First-principles data

4H-SiC (space group #186), interstitial nickel atom (Ni_i), 4H polytype, charge 0, atom: Si with 4 C at 1.86 to 1.97 Å and 1 Ni at 2.26 Å, 2.3 Å from the defect | r2SCAN ΔSCF (remark: such values missed their lab check; the frozen core may make Si's shifts 10 to 20% too large) | ΔEB(Si 2p) relative to the same site in the perfect lattice 0.10 eV | Si 2p core-level shift with respect to the site-averaged pristine bulk value 0.08 eV | initial-state Si 2p binding-energy shift with respect to the corresponding site in the pristine crystal 0.18 eV | final-state contribution to the Si 2p core-level shift relative to the same site in the perfect crystal -0.08 eV
amorphous HfO2 film on amorphous SiO2, Si atom (bonded to 4 O at 1.58 to 1.77 Å; 2.4 Å from the defect's centre; 5.3 Å into the amorphous SiO2 from the other interface) at interstitial H (charge +1; 5.7 Å into the amorphous SiO2 from the interface) in a stack | r2SCAN ΔSCF on HSE06 geometries (remark: atoms' shifts narrowly missed their lab check; one small model of the interface; the frozen core made Si's shifts 12% too large in test molecules) | Si 2p binding energy shift with respect to the same atom without the defect 1.64 eV